Task: estimate the G0W0@ωB97X-D3(BJ)//ωB97X-D3(BJ) result for gaseous SiH2FI (name: fluoroiodosilane).
Answer: ionisation energy of occupied level 1, counted from the highest, degenerate levels grouped 10.4 eV, ionisation energy of occupied level 2, counted from the highest, degenerate levels grouped 12.2 eV, ionisation energy of occupied level 3, counted from the highest, degenerate levels grouped 13.4 eV, ionisation energy of occupied level 4, counted from the highest, degenerate levels grouped 16.1 eV, ionisation energy of occupied level 5, counted from the highest, degenerate levels grouped 16.5 eV and ionisation energy of occupied level 6, counted from the highest, degenerate levels grouped 16.5 eV

Task: estimate the G0W0@ωB97X-D3(BJ)//ωB97X-D3(BJ) result for gaseous Si(iPr)F2 (name: difluoro(isopropyl)silicon) (remark: not checked against measurements).
Answer: ionisation energy of occupied level 1, counted from the highest, degenerate levels grouped 8.9 eV, ionisation energy of occupied level 2, counted from the highest, degenerate levels grouped 11.5 eV, ionisation energy of occupied level 3, counted from the highest, degenerate levels grouped 12.1 eV, ionisation energy of occupied level 4, counted from the highest, degenerate levels grouped 12.8 eV, ionisation energy of occupied level 5, counted from the highest, degenerate levels grouped 14.2 eV and ionisation energy of occupied level 6, counted from the highest, degenerate levels grouped 14.6 eV

Q: What does G0W0@ωB97X-D3(BJ)//ωB97X-D3(BJ) give for gaseous NiCpF (name: (cyclopentadienyl)fluoronickel) (remark: not checked against measurements)?
A: The ionisation energy of occupied level 1, counted from the highest, degenerate levels grouped is 9.0 eV, the ionisation energy of occupied level 2, counted from the highest, degenerate levels grouped is 10.0 eV, the ionisation energy of occupied level 3, counted from the highest, degenerate levels grouped is 10.4 eV, the ionisation energy of occupied level 4, counted from the highest, degenerate levels grouped is 10.4 eV, the ionisation energy of occupied level 5, counted from the highest, degenerate levels grouped is 11.3 eV and the ionisation energy of occupied level 6, counted from the highest, degenerate levels grouped is 11.8 eV.

Q: What does G0W0@ωB97X-D3(BJ)//ωB97X-D3(BJ) give for gaseous La(NH2)2 (name: diamidolanthanum) (remark: not checked against measurements)?
A: The ionisation energy of occupied level 1, counted from the highest, degenerate levels grouped is 5.1 eV, the ionisation energy of occupied level 2, counted from the highest, degenerate levels grouped is 8.8 eV, the ionisation energy of occupied level 3, counted from the highest, degenerate levels grouped is 9.1 eV, the ionisation energy of occupied level 4, counted from the highest, degenerate levels grouped is 11.4 eV, the ionisation energy of occupied level 5, counted from the highest, degenerate levels grouped is 11.6 eV and the ionisation energy of occupied level 6, counted from the highest, degenerate levels grouped is 15.2 eV.

Task: estimate the G0W0@ωB97X-D3(BJ)//ωB97X-D3(BJ) result for gaseous ZnMe(OAc) (name: (acetato)(methyl)zinc).
Answer: ionisation energy of occupied level 1, counted from the highest, degenerate levels grouped 10.4 eV

Q: What does G0W0@ωB97X-D3(BJ)//ωB97X-D3(BJ) give for gaseous Li(MeCp) (name: (methylcyclopentadienyl)lithium)?
A: The ionisation energy of occupied level 1, counted from the highest, degenerate levels grouped is 7.7 eV.

Task: estimate the G0W0@ωB97X-D3(BJ)//ωB97X-D3(BJ) result for gaseous SnF2Br2 (name: dibromodifluorotin).
Answer: ionisation energy of occupied level 1, counted from the highest, degenerate levels grouped 11.9 eV

Q: What does G0W0@ωB97X-D3(BJ)//ωB97X-D3(BJ) give for gaseous BFI2 (name: fluorodiiodoborane)?
A: The ionisation energy of occupied level 1, counted from the highest, degenerate levels grouped is 9.9 eV, the ionisation energy of occupied level 2, counted from the highest, degenerate levels grouped is 10.2 eV, the ionisation energy of occupied level 3, counted from the highest, degenerate levels grouped is 10.8 eV, the ionisation energy of occupied level 4, counted from the highest, degenerate levels grouped is 11.1 eV, the ionisation energy of occupied level 5, counted from the highest, degenerate levels grouped is 11.9 eV and the ionisation energy of occupied level 6, counted from the highest, degenerate levels grouped is 14.7 eV.

Q: What does G0W0@ωB97X-D3(BJ)//ωB97X-D3(BJ) give for gaseous AsH2(SMe) (name: (methanethiolato)arsine)?
A: The ionisation energy of occupied level 1, counted from the highest, degenerate levels grouped is 9.2 eV, the ionisation energy of occupied level 2, counted from the highest, degenerate levels grouped is 10.1 eV, the ionisation energy of occupied level 3, counted from the highest, degenerate levels grouped is 11.1 eV, the ionisation energy of occupied level 4, counted from the highest, degenerate levels grouped is 13.2 eV, the ionisation energy of occupied level 5, counted from the highest, degenerate levels grouped is 13.5 eV and the ionisation energy of occupied level 6, counted from the highest, degenerate levels grouped is 15.1 eV.

Q: What does G0W0@ωB97X-D3(BJ)//ωB97X-D3(BJ) give for gaseous Zn(tBu) (name: (tert-butyl)zinc) (remark: not checked against measurements)?
A: The ionisation energy of occupied level 1, counted from the highest, degenerate levels grouped is 6.8 eV, the ionisation energy of occupied level 2, counted from the highest, degenerate levels grouped is 8.8 eV, the ionisation energy of occupied level 3, counted from the highest, degenerate levels grouped is 9.8 eV, the ionisation energy of occupied level 4, counted from the highest, degenerate levels grouped is 11.9 eV, the ionisation energy of occupied level 5, counted from the highest, degenerate levels grouped is 13.2 eV and the ionisation energy of occupied level 6, counted from the highest, degenerate levels grouped is 13.6 eV.

Q: What does G0W0@ωB97X-D3(BJ)//ωB97X-D3(BJ) give for gaseous Mo(MeCp)(CO)2 (name: dicarbonyl(methylcyclopentadienyl)molybdenum) (remark: not checked against measurements)?
A: The ionisation energy of occupied level 1, counted from the highest, degenerate levels grouped is 7.0 eV, the ionisation energy of occupied level 2, counted from the highest, degenerate levels grouped is 7.4 eV, the ionisation energy of occupied level 3, counted from the highest, degenerate levels grouped is 7.6 eV, the ionisation energy of occupied level 4, counted from the highest, degenerate levels grouped is 9.4 eV, the ionisation energy of occupied level 5, counted from the highest, degenerate levels grouped is 9.7 eV and the ionisation energy of occupied level 6, counted from the highest, degenerate levels grouped is 12.8 eV.

Q: What does G0W0@ωB97X-D3(BJ)//ωB97X-D3(BJ) give for gaseous S(OH)(OiPr) (name: hydroxo(isopropoxo)sulfur)?
A: The ionisation energy of occupied level 1, counted from the highest, degenerate levels grouped is 8.9 eV, the ionisation energy of occupied level 2, counted from the highest, degenerate levels grouped is 11.1 eV, the ionisation energy of occupied level 3, counted from the highest, degenerate levels grouped is 11.7 eV, the ionisation energy of occupied level 4, counted from the highest, degenerate levels grouped is 12.7 eV, the ionisation energy of occupied level 5, counted from the highest, degenerate levels grouped is 13.1 eV and the ionisation energy of occupied level 6, counted from the highest, degenerate levels grouped is 13.7 eV.

Task: estimate the G0W0@ωB97X-D3(BJ)//ωB97X-D3(BJ) result for gaseous Pd(NH2)(acac) (name: (acetylacetonato)(amido)palladium) (remark: not checked against measurements).
Answer: ionisation energy of occupied level 1, counted from the highest, degenerate levels grouped 8.6 eV, ionisation energy of occupied level 2, counted from the highest, degenerate levels grouped 8.6 eV, ionisation energy of occupied level 3, counted from the highest, degenerate levels grouped 9.0 eV, ionisation energy of occupied level 4, counted from the highest, degenerate levels grouped 9.7 eV, ionisation energy of occupied level 5, counted from the highest, degenerate levels grouped 10.1 eV and ionisation energy of occupied level 6, counted from the highest, degenerate levels grouped 10.8 eV

Task: estimate the G0W0@ωB97X-D3(BJ)//ωB97X-D3(BJ) result for gaseous VOCl (name: chlorooxovanadium) (remark: not checked against measurements).
Answer: ionisation energy of occupied level 1, counted from the highest, degenerate levels grouped 9.4 eV, ionisation energy of occupied level 2, counted from the highest, degenerate levels grouped 11.5 eV, ionisation energy of occupied level 3, counted from the highest, degenerate levels grouped 11.5 eV, ionisation energy of occupied level 4, counted from the highest, degenerate levels grouped 11.5 eV, ionisation energy of occupied level 5, counted from the highest, degenerate levels grouped 11.9 eV and ionisation energy of occupied level 6, counted from the highest, degenerate levels grouped 12.9 eV

Q: What does G0W0@ωB97X-D3(BJ)//ωB97X-D3(BJ) give for gaseous SiMe2F2 (name: difluorodimethylsilane)?
A: The ionisation energy of occupied level 1, counted from the highest, degenerate levels grouped is 11.7 eV, the ionisation energy of occupied level 2, counted from the highest, degenerate levels grouped is 13.7 eV, the ionisation energy of occupied level 3, counted from the highest, degenerate levels grouped is 14.4 eV, the ionisation energy of occupied level 4, counted from the highest, degenerate levels grouped is 14.5 eV, the ionisation energy of occupied level 5, counted from the highest, degenerate levels grouped is 14.7 eV and the ionisation energy of occupied level 6, counted from the highest, degenerate levels grouped is 15.1 eV.

Task: estimate the G0W0@ωB97X-D3(BJ)//ωB97X-D3(BJ) result for gaseous Me2NNH2 (name: 1,1-dimethylhydrazine).
Answer: ionisation energy of occupied level 1, counted from the highest, degenerate levels grouped 9.0 eV, ionisation energy of occupied level 2, counted from the highest, degenerate levels grouped 10.1 eV, ionisation energy of occupied level 3, counted from the highest, degenerate levels grouped 13.3 eV, ionisation energy of occupied level 4, counted from the highest, degenerate levels grouped 13.7 eV, ionisation energy of occupied level 5, counted from the highest, degenerate levels grouped 14.2 eV and ionisation energy of occupied level 6, counted from the highest, degenerate levels grouped 15.1 eV

Q: What does G0W0@ωB97X-D3(BJ)//ωB97X-D3(BJ) give for gaseous GeHF2 (name: difluorogermyl radical) (remark: not checked against measurements)?
A: The ionisation energy of occupied level 1, counted from the highest, degenerate levels grouped is 10.4 eV, the ionisation energy of occupied level 2, counted from the highest, degenerate levels grouped is 13.9 eV, the ionisation energy of occupied level 3, counted from the highest, degenerate levels grouped is 14.5 eV, the ionisation energy of occupied level 4, counted from the highest, degenerate levels grouped is 14.8 eV, the ionisation energy of occupied level 5, counted from the highest, degenerate levels grouped is 15.2 eV and the ionisation energy of occupied level 6, counted from the highest, degenerate levels grouped is 15.4 eV.

Q: What does G0W0@ωB97X-D3(BJ)//ωB97X-D3(BJ) give for gaseous AlCl3(C2H4) (name: trichloro(ethylene)aluminium)?
A: The ionisation energy of occupied level 1, counted from the highest, degenerate levels grouped is 11.5 eV.

Task: estimate the G0W0@ωB97X-D3(BJ)//ωB97X-D3(BJ) result for gaseous PdF3 (name: palladium trifluoride) (remark: not checked against measurements).
Answer: ionisation energy of occupied level 1, counted from the highest, degenerate levels grouped 12.7 eV, ionisation energy of occupied level 2, counted from the highest, degenerate levels grouped 13.1 eV, ionisation energy of occupied level 3, counted from the highest, degenerate levels grouped 13.2 eV, ionisation energy of occupied level 4, counted from the highest, degenerate levels grouped 13.4 eV, ionisation energy of occupied level 5, counted from the highest, degenerate levels grouped 14.3 eV and ionisation energy of occupied level 6, counted from the highest, degenerate levels grouped 14.3 eV

Task: estimate the G0W0@ωB97X-D3(BJ)//ωB97X-D3(BJ) result for gaseous MoCpCl(CO) (name: carbonylchloro(cyclopentadienyl)molybdenum) (remark: not checked against measurements).
Answer: ionisation energy of occupied level 1, counted from the highest, degenerate levels grouped 7.3 eV, ionisation energy of occupied level 2, counted from the highest, degenerate levels grouped 8.0 eV, ionisation energy of occupied level 3, counted from the highest, degenerate levels grouped 10.0 eV, ionisation energy of occupied level 4, counted from the highest, degenerate levels grouped 10.3 eV, ionisation energy of occupied level 5, counted from the highest, degenerate levels grouped 10.8 eV and ionisation energy of occupied level 6, counted from the highest, degenerate levels grouped 11.1 eV

Task: estimate the G0W0@ωB97X-D3(BJ)//ωB97X-D3(BJ) result for gaseous GeCl3(NHtBu) (name: (tert-butylamino)trichlorogermane).
Answer: ionisation energy of occupied level 1, counted from the highest, degenerate levels grouped 9.8 eV, ionisation energy of occupied level 2, counted from the highest, degenerate levels grouped 11.7 eV, ionisation energy of occupied level 3, counted from the highest, degenerate levels grouped 11.8 eV, ionisation energy of occupied level 4, counted from the highest, degenerate levels grouped 12.0 eV, ionisation energy of occupied level 5, counted from the highest, degenerate levels grouped 12.4 eV and ionisation energy of occupied level 6, counted from the highest, degenerate levels grouped 12.6 eV

Q: What does G0W0@ωB97X-D3(BJ)//ωB97X-D3(BJ) give for gaseous ZrMeCl3 (name: trichloro(methyl)zirconium) (remark: not checked against measurements)?
A: The ionisation energy of occupied level 1, counted from the highest, degenerate levels grouped is 10.7 eV, the ionisation energy of occupied level 2, counted from the highest, degenerate levels grouped is 11.9 eV, the ionisation energy of occupied level 3, counted from the highest, degenerate levels grouped is 12.2 eV, the ionisation energy of occupied level 4, counted from the highest, degenerate levels grouped is 12.6 eV, the ionisation energy of occupied level 5, counted from the highest, degenerate levels grouped is 13.3 eV and the ionisation energy of occupied level 6, counted from the highest, degenerate levels grouped is 13.5 eV.

Q: What does G0W0@ωB97X-D3(BJ)//ωB97X-D3(BJ) give for gaseous Nb(NtBu)Br3 (name: tribromo(tert-butylimido)niobium) (remark: not checked against measurements)?
A: The ionisation energy of occupied level 1, counted from the highest, degenerate levels grouped is 9.9 eV, the ionisation energy of occupied level 2, counted from the highest, degenerate levels grouped is 10.5 eV, the ionisation energy of occupied level 3, counted from the highest, degenerate levels grouped is 11.1 eV, the ionisation energy of occupied level 4, counted from the highest, degenerate levels grouped is 11.2 eV, the ionisation energy of occupied level 5, counted from the highest, degenerate levels grouped is 11.8 eV and the ionisation energy of occupied level 6, counted from the highest, degenerate levels grouped is 12.2 eV.

Task: estimate the G0W0@ωB97X-D3(BJ)//ωB97X-D3(BJ) result for gaseous Y(SH) (name: (sulfanyl)yttrium) (remark: not checked against measurements).
Answer: ionisation energy of occupied level 1, counted from the highest, degenerate levels grouped 6.3 eV, ionisation energy of occupied level 2, counted from the highest, degenerate levels grouped 9.6 eV, ionisation energy of occupied level 3, counted from the highest, degenerate levels grouped 10.4 eV, ionisation energy of occupied level 4, counted from the highest, degenerate levels grouped 13.6 eV, ionisation energy of occupied level 5, counted from the highest, degenerate levels grouped 21.4 eV and ionisation energy of occupied level 6, counted from the highest, degenerate levels grouped 33.9 eV

Q: What does G0W0@ωB97X-D3(BJ)//ωB97X-D3(BJ) give for gaseous BCl(OEt) (name: chloro(ethoxo)boron) (remark: not checked against measurements)?
A: The ionisation energy of occupied level 1, counted from the highest, degenerate levels grouped is 8.5 eV, the ionisation energy of occupied level 2, counted from the highest, degenerate levels grouped is 11.8 eV, the ionisation energy of occupied level 3, counted from the highest, degenerate levels grouped is 12.0 eV, the ionisation energy of occupied level 4, counted from the highest, degenerate levels grouped is 12.3 eV, the ionisation energy of occupied level 5, counted from the highest, degenerate levels grouped is 12.8 eV and the ionisation energy of occupied level 6, counted from the highest, degenerate levels grouped is 13.0 eV.

Task: estimate the G0W0@ωB97X-D3(BJ)//ωB97X-D3(BJ) result for gaseous SiH3(NEtMe) (name: (ethylmethylamino)silane).
Answer: ionisation energy of occupied level 1, counted from the highest, degenerate levels grouped 8.7 eV, ionisation energy of occupied level 2, counted from the highest, degenerate levels grouped 12.3 eV, ionisation energy of occupied level 3, counted from the highest, degenerate levels grouped 12.4 eV, ionisation energy of occupied level 4, counted from the highest, degenerate levels grouped 12.8 eV, ionisation energy of occupied level 5, counted from the highest, degenerate levels grouped 13.3 eV and ionisation energy of occupied level 6, counted from the highest, degenerate levels grouped 14.2 eV